Simulation summary

formula, symmetry, functional, Hg–Bi nearest-neighbor distance [Å], Sr–Bi nearest-neighbor distance [Å]
Sr2HgBi2, Cmc2_1, r2SCAN+rVV10, 2.96, 3.31